DFT (PBEsol) gives substitutional Sb in diamond cubic Si (Fd3̄m) (net charge +1 e) an isotropic on-site force constant of Sb of 12.1 eV/Å².
rev-vdW-DF2//r2SCAN+rVV10 gives the reaction O-H* + Ru(acac)2(CO)2 → O-Ru(acac)(CO)2* + Hacac (Ru(acac)2(CO)2 = bis(acetylacetonato)dicarbonylruthenium) at a full inhibitor layer of bis(dimethylamino)dimethylsilane (bound by SiMe2(NMe2)2 + H* → SiC4H12N* + C2H7N; 2.1 per nm²), less one molecule per cell, on amorphous SiO2 with 4.1 OH per nm² (1.45 nm² cell) (remark: not checked against measurements; one patch of a glass that a learned potential made; the reference layer relaxed to a lower form; the slab has a lower form) an energy of the transition state with respect to the separated reactants of 0.93 eV, an activation barrier relative to the adsorbed state of 1.88 eV, a TS energy on the inhibited surface relative to that on the uninhibited surface, each at its best site of 1.06 eV, a ΔE_rxn (separated reactants → adsorbed products) of 0.22 eV and a ΔE, separated reactants → separated products of 1.02 eV.
ωB97M-V//ωB97X-D3(BJ) predicts that the gas-phase unimolecular decomposition of the GaOCl cation to GaCl + O⁺ (remark: not checked against measurements) has a ΔE_diss(0 K) of 6.68 eV.
RPBE predicts that an unsaturated bond on a C atom bonded to three Si atoms, close to the interface of Al₂O₃ on 4H-SiC(0001) (0.9 Å into the 4H-SiC from interface 2, the C face, (000-1), of 4H-SiC against Al2O3, total charge 0, reaction: C• + H2 → C-H + H) (remark: one path at one site in one model; the released atom ends up bonded, not free; the start is hardly a minimum; the products have a lower arrangement; the same calculation in HSE06 missed its lab check) has a reaction energy of -0.33 eV.
LAK ΔSCF on r2SCAN geometries gives a Zn atom (neighbours O at 1.94, 1.96, 2.03, 2.18 and 2.48 Å; nearest metal In at 3.03 Å) in non-crystalline In–Ga–Zn oxide with [In]:[Ga]:[Zn] = 3:1:2 (non-defective cell, melt-quench realization 4) (remark: not checked against measurements; a learned potential made the glass) a Zn 2p core-level binding energy shift relative to the Zn average in the defect-free film of -0.12 eV.
DFT (r2SCAN) gives an O atom (bonded to 1 In and 3 Zn; 3.33 Å from the defect) at an O vacancy holding one H (charge +1; as H on metal; the missing O was bonded to 4 Zn; nearest metals Zn at 1.7 Å, Zn at 2.0 Å, Zn at 2.4 Å, Zn at 2.6 Å and Zn at 3.4 Å) in In-Zn-O in the amorphous phase (In:Zn at. ratio 1:3) (remark: such values missed their lab check; a learned potential made the glass; includes a lasting rearrangement of the glass) a ¹⁷O quadrupolar coupling constant C_Q of 2.65 MHz and an EFG asymmetry parameter η of 0.29.
HSE06+rVV10 on r2SCAN+rVV10 geometries gives one Mn atom on free-standing monolayer 1H-WSe2 with two neighbouring Se vacancies in the upper face (remark: not checked against measurements) an out-of-plane diffusion barrier across the sheet from the top side, from the landing site of 3.59 eV and a penetration barrier from below, relative to the landing site of 1.46 eV.
DFT (r2SCAN) gives a Mn interstitial defect in Ta (Im3̄m) (remark: not checked against measurements) a solution energy of Mn relative to bulk Mn of 3.24 eV.
r2SCAN+rVV10 predicts that ClF₃/m-HfO₂(1̄11), hydroxylated (terminal OH: 2.3 nm⁻², bridging OH: 2.3 nm⁻², H₂O: 2.3 nm⁻²) (0.76 intact molecules per nm²) (remark: partly dissociated, with a bond stretched by over 18%) has a shortest bond from adsorbate F to surface Hf of 2.10 Å, a shortest bond from adsorbate Cl to surface O of 1.85 Å, a d_min(H···F) for O-H···F hydrogen bonds donated by the surface of 1.91 Å and a largest change in Cl-F bond length on adsorption of 0.454 Å.
CCSD(T)//PBE0-D3(BJ) predicts that the gas-phase reaction PtMe2(cod) + NH3 → PtMe(NH2)(cod) + CH4 (cod: 1,5-cyclooctadiene) (remark: not checked against measurements) has a heat of reaction at 298 K (ΔH, negative if exothermic) of -16.8 kJ mol⁻¹.
HISS predicts that Sb substituting for Al in α-Al₂O₃ (overall spin moment 1 μB when the defect charge is -3, 0 μB when it is -4, metastable arrangement when it is -4) (remark: one charge is never the lowest (negative U); an unsure charge correction; such values missed their lab check) has a PL band width W(0 K) for hole capture by the -4 state of 0.69 eV.
DD-r2SCAN gives a N interstitial defect in ZnGaInO₄ (P2/m) (cation-ordered supercell, global-minimum configuration found per charge state) (remark: not checked against measurements) a defect relaxation volume in charge state +2 at EF = E_VBM of 16.7 Å3 and a relaxation volume at charge +2, Fermi level at the bottom of the conduction band of 24.1 Å3.
HSE06 (relaxed in HSE06) + transition-state theory with r2SCAN prefactors predicts that an O vacancy in amorphous Ga-Zn oxide (Ga:Zn = 1:2) (mean over samples) (remark: a learned potential made the glass; not checked against measurements) has a log10 defect diffusivity (cm²/s), 100 °C, EF at conduction band minimum, trapping at q = 0 of -26.0, a log10 defect diffusivity (cm²/s), 200 °C, EF at conduction band minimum, trapping at q = 0 of -20.5, a log10 defect diffusivity (cm²/s), 300 °C, EF at conduction band minimum, trapping at q = 0 of -17.0 and a log10 defect diffusivity (cm²/s), 400 °C, EF at conduction band minimum, trapping at q = 0 of -14.5.
DFT (r2SCAN) predicts that Al,Si-codoped t-Hf₀.₅Zr₀.₅O₂ (P42/nmc) with 6.25% Al and 3.12% Si on the cation sublattice and 1.56% of O sites vacant for charge compensation (relaxed lattice parameters and positions (zero stress), one Zr₁₅Hf₁₄Al₂SiO₆₃ SQS, no configurational averaging) (remark: not checked against measurements; the tetragonal cell is distorted, and is tetragonal only on average) has a shortest edge length of the pseudo-cubic unit cell of 5.050 Å, a pseudocubic lattice parameter bpc, with apc ≤ bpc ≤ cpc of 5.072 Å and a maximum pseudocubic lattice parameter of 5.218 Å.
RPBE//rev-vdW-DF2 gives WO₂(CH₃)Cl* → WO₂Cl* + CH₃* on W(110) (remark: this method puts whole depositions too far uphill) a reaction energy E_rxn, non-interacting separate adsorbates of -0.31 eV.
detailed balance with unit sticking on rev-vdW-DF2 gives RhH(CO)4 adsorbed on Rh(111) (remark: this method missed its lab check on binding energies; a bond is so stretched that an adsorbate may be little more than its pieces; some starts fell apart, so it may be short-lived) a log10 k_des (s⁻¹) at 200 °C of -21.3, a log10 k_des (s⁻¹) at 300 °C of -14.3 and a log10 k_des (s⁻¹) at 400 °C of -9.5.